First-principles data

At the r2SCAN + T-matrix and Boltzmann transport level, a Ti$_{Al}$ center in wurtzite aluminum nitride [#186] (RTA at 300 K, q = -1, S = 2/2, n$_{def}$ = 1×10²⁰ cm⁻³, without phonon–carrier scattering) (remark: this method missed its lab check on dopants that give free carriers; the defect's scattering is probably a little low; leaves out scattering by the defect's spin or reorientation) shows a cut-off frequency below which phonon modes account for 50% of the lattice heat conduction of 3.3 THz and a phonon MFP at 50% thermal conductivity accumulation of 430 nm.

According to r2SCAN + T-matrix and Boltzmann transport, a Pd$_{Mg}$ center in rock-salt magnesium oxide (defect conc. 1E20/cm³, zero charge, 2 unpaired e⁻, temp. 300 K, relaxation-time approx.) (remark: this method missed its lab check; leaves out scattering by the defect's spin or reorientation) has a cut-off frequency below which phonon modes account for 50% of the lattice heat conduction of 6.8 THz and a phonon MFP at 50% thermal conductivity accumulation of 23 nm.

At the r2SCAN + T-matrix and Boltzmann transport level, K on Si's site in 4H-SiC [P63mc] (4H polytype, quasi-cubic (k) Si site, charge +1, 2 unpaired electrons, no free-carrier scattering, 1e20 defects/cm³, 300 K, relaxation-time approximation) (remark: this method missed its lab check on dopants that give free carriers; the defect's scattering is probably a little low; leaves out scattering by the defect's spin or reorientation) shows a cut-off frequency below which phonon modes account for 50% of the lattice heat conduction of 2.6 THz and a phonon MFP at 50% thermal conductivity accumulation of 1300 nm.

According to r2SCAN + T-matrix and Boltzmann transport, a W$_{i}$ center in zinc-blende boron phosphide (1e20 neutral defects per cm³ at 300 K, in the relaxation time approximation) (remark: this method missed its lab check; rough, as a distortion around the defect is nearly unstable; its structure depends on the supercell's size) has a cut-off frequency below which phonon modes account for 50% of the lattice heat conduction of 6.6 THz and a phonon MFP at 50% thermal conductivity accumulation of 25 nm.

At the r2SCAN + T-matrix and Boltzmann transport level, interstitial Fe in α-Al2O3 [R-3c] (charge +1, 3 unpaired electrons, no free-carrier scattering, 1e20 defects/cm³, 300 K, relaxation-time approximation) (remark: this method missed its lab check on dopants that give free carriers; the defect's scattering is probably a little low; leaves out scattering by the defect's spin or reorientation) shows a cut-off frequency below which phonon modes account for 50% of the lattice heat conduction of 3.9 THz and a phonon MFP at 50% thermal conductivity accumulation of 52 nm.

At the r2SCAN + T-matrix and Boltzmann transport level, As on O's site in monoclinic HfO2 [P21/c] (threefold O site, charge +1, As relaxed off the site, like an interstitial beside a vacancy, no free-carrier scattering, 1e20 defects/cm³, 300 K, relaxation-time approximation) (remark: this method missed its lab check on dopants that give free carriers; the defect's scattering is probably a little low; the host's anharmonic force constants fit less well than usual) shows a cut-off frequency below which phonon modes account for 50% of the lattice heat conduction of 2.2 THz and a phonon MFP at 50% thermal conductivity accumulation of 27 nm.

At the HSE06 (partly with r2SCAN force constants) + T-matrix and Boltzmann transport level, a Cu$_{Zn}$ center in wurtzite zinc oxide [#186] (RTA at 300 K, q = +1, S = 2/2, n$_{def}$ = 1×10²⁰ cm⁻³, without phonon–carrier scattering) (remark: the same calculation in r2SCAN missed its lab check on dopants that give free carriers; the defect's scattering is probably a little low; leaves out scattering by the defect's spin or reorientation; the change in the bonds probably reaches beyond the atoms calculated; from a small supercell, whose images affect the defect strongly) shows a cut-off frequency below which phonon modes account for 50% of the lattice heat conduction of 2.1 THz and a phonon MFP at 50% thermal conductivity accumulation of 98 nm.

According to r2SCAN + T-matrix and Boltzmann transport, interstitial C in β-Ga2O3 [C2/m] (charge +4, no free-carrier scattering, 1e20 defects/cm³, 300 K, relaxation-time approximation) (remark: this method missed its lab check on dopants that give free carriers; the defect's scattering is probably a little low) has a cut-off frequency below which phonon modes account for 50% of the lattice heat conduction of 2.2 THz and a phonon MFP at 50% thermal conductivity accumulation of 30 nm.

According to PBEsol (partly with r2SCAN force constants) + T-matrix and Boltzmann transport, Ti on B's site in cubic BAs [F-43m] (charge -1, 2 unpaired electrons, Ti relaxed off the site, like an interstitial beside a vacancy, no free-carrier scattering, 1e20 defects/cm³, 300 K, relaxation-time approximation) (remark: the same calculation in r2SCAN missed its lab check on dopants that give free carriers; leaves out scattering by the defect's spin or reorientation; from a small supercell, whose images affect the defect strongly; sensitive to a small gap between the defect's levels) has a cut-off frequency below which phonon modes account for 50% of the lattice heat conduction of 1.2 THz and a phonon MFP at 50% thermal conductivity accumulation of 2700 nm.

According to r2SCAN + T-matrix and Boltzmann transport, a Be$_{Sn}$ center in rutile tin dioxide (RTA at 300 K, 1×10²⁰ cm⁻³ defects in the -2 charge state, Be displaced from the lattice site on relaxation, without phonon–carrier scattering) (remark: this method missed its lab check on dopants that give free carriers; the defect's scattering is probably a little low) has a cut-off frequency below which phonon modes account for 50% of the lattice heat conduction of 2.3 THz and a phonon MFP at 50% thermal conductivity accumulation of 67 nm.

At the HSE06 (partly with r2SCAN force constants) + T-matrix and Boltzmann transport level, Cd on Si's site in zinc-blende GeSi [F-43m] (ordered model, charge -2, no free-carrier scattering, 1e20 defects/cm³, 300 K, relaxation-time approximation) (remark: the same calculation in r2SCAN missed its lab check on dopants that give free carriers; the real, disordered material conducts heat much less well) shows a cut-off frequency below which phonon modes account for 50% of the lattice heat conduction of 1.3 THz and a phonon MFP at 50% thermal conductivity accumulation of 530 nm.

At the PBEsol (partly with r2SCAN force constants) + T-matrix and Boltzmann transport level, an Au$_{Ga}$ center in wurtzite gallium nitride [#186] (q = -2, defect density 1×10²⁰ cm⁻³, RTA at 300 K, without phonon-carrier scattering) (remark: the same calculation in r2SCAN missed its lab check on dopants that give free carriers; the defect's scattering is probably a little low; from a small supercell, whose images affect the defect strongly; rough, as an atom is too loosely held to be harmonic) shows a cut-off frequency below which phonon modes account for 50% of the lattice heat conduction of 3.5 THz and a phonon MFP at 50% thermal conductivity accumulation of 98 nm.